Computed values

Q: What does RPBE//rev-vdW-DF2 give for chd adsorbed on Rh(111) precovered with 1.9 (MeCp) per nm² (1.57 nm² cell, chd: 1,3-cyclohexadiene) (remark: the same calculation in rev-vdW-DF2 missed its lab check on clean surfaces; the clean surface's cell may differ in width)?
A: The ΔΔE_ads vs. clean surface (positive = weaker binding) is 0.64 eV.

Task: estimate the rev-vdW-DF2 result for C2H5 adsorbed on Mo(110) precovered with 2.9 (CH3)3CN per nm² (1.75 nm² cell) (remark: this method missed its lab check on clean surfaces; the clean surface's cell may differ in width).
Answer: ΔΔE_ads vs. clean surface (positive = weaker binding) 0.31 eV

Q: What does optB88-vdW//rev-vdW-DF2 give for CH2CH2OH adsorbed on Ru(0001) precovered with 1.3 dmpd per nm² (1.59 nm² cell, dmpd: 2,4-dimethylpentadienyl) (remark: the same calculation in rev-vdW-DF2 missed its lab check on clean surfaces; the clean surface's cell may differ in width)?
A: The ΔΔE_ads vs. clean surface (positive = weaker binding) is 0.06 eV.

Q: What does RPBE//rev-vdW-DF2 give for I* on Ir(111) in the presence of 1.9 adsorbed MeCp per nm² (periodic surface cell of 1.61 square nanometres) (remark: the same calculation in rev-vdW-DF2 missed its lab check on clean surfaces; the clean surface's cell may differ in width)?
A: The ΔΔE_ads vs. clean surface (positive = weaker binding) is 0.32 eV.

Q: What does RPBE//rev-vdW-DF2 give for SiH2CH3 adsorbed on Si-terminated CoSi2(111) precovered with 2.7 Me-amd per nm² (1.49 nm² cell, Me-amd: N,N'-dimethylacetamidinate) (remark: the same calculation in rev-vdW-DF2 missed its lab check on clean surfaces; an adsorbed state may be short-lived; the layer has a lower arrangement that the search missed; the clean surface's cell may differ in width)?
A: The ΔΔE_ads vs. clean surface (positive = weaker binding) is 0.35 eV.

Task: estimate the optB88-vdW//rev-vdW-DF2 result for MoCl₄ adsorbed on the silicon-terminated (112) face of tetragonal MoSi₂ already covered with 8.1 chlorine atoms per square nanometer (periodic surface cell of 1.24 square nanometres) (remark: the same calculation in rev-vdW-DF2 missed its lab check on clean surfaces; the surface itself rearranges; it may split as it lands; the layer has a lower arrangement that the search missed; may include a further rebuilding of the surface; it binds differently on the clean surface).
Answer: ΔΔE_ads vs. clean surface (positive = weaker binding) 2.13 eV

Task: estimate the r2SCAN+rVV10//rev-vdW-DF2 result for TaF₅ adsorbed on Si-terminated TaSi₂(101̄2) precovered with 7.9 Cl per nm² (periodic surface cell of 1.53 square nanometres) (remark: the same calculation in rev-vdW-DF2 missed its lab check on clean surfaces; the surface itself rearranges; the layer rearranges into a lower form than its reference; may include a further rebuilding of the surface; it binds differently on the clean surface).
Answer: ΔΔE_ads vs. clean surface (positive = weaker binding) 0.33 eV

Task: estimate the optB88-vdW//rev-vdW-DF2 result for SiH₃Cl adsorbed on Si-terminated Mo₃Si(110) precovered with 5.9 I per nm² (periodic surface cell of 1.35 square nanometres) (remark: the same calculation in rev-vdW-DF2 missed its lab check on clean surfaces; it binds differently on the clean surface).
Answer: ΔΔE_ads vs. clean surface (positive = weaker binding) 1.13 eV

Q: What does r2SCAN+rVV10//rev-vdW-DF2 give for Ni(dmap)2 adsorbed on Ni/Si-terminated NiSi(111) precovered with 2.6 Si per nm² (1.54 nm² cell, dmap: 1-dimethylamino-2-propoxide) (remark: the same calculation in rev-vdW-DF2 missed its lab check on clean surfaces; an adsorbed state may be short-lived; the clean surface was searched harder than the layer; it binds differently on the clean surface)?
A: The ΔΔE_ads vs. clean surface (positive = weaker binding) is 3.02 eV.

Task: estimate the RPBE//rev-vdW-DF2 result for the Al(CH₃)₃/Al₃Sc(111) adsorption system (Al/Sc-terminated, 4.3 N(CH₃)₂/nm² preadsorbed) (periodic surface cell of 1.16 square nanometres) (remark: the same calculation in rev-vdW-DF2 missed its lab check on clean surfaces; the surface itself rearranges; it binds differently on the clean surface).
Answer: ΔΔE_ads vs. clean surface (positive = weaker binding) 0.64 eV